{"compound": "amorphous InGaZnO4 (cooled at 3 K/ps)", "system": "O atom (bonded to 1 In, 1 Ga and 1 Zn; 3.39 Å from the defect) at interstitial H (charge +1; as a hydroxyl; nearest metals Ga at 2.3 Å, In at 2.5 Å, In at 2.8 Å, In at 3.1 Å and Zn at 3.2 Å)", "method": "DFT-r2SCAN", "remark": "not checked against measurements; a learned potential made the glass; without the cell's charged background, about 0.2 eV higher per unit of positive charge; with the core hole its sign may differ", "initial-state O 1s core-level shift (CLS) from the mean O binding energy in the defect-free film [eV]": -0.49, "ΔEB(O 1s, initial state) with respect to the same site in the defect-free cell [eV]": 0.07}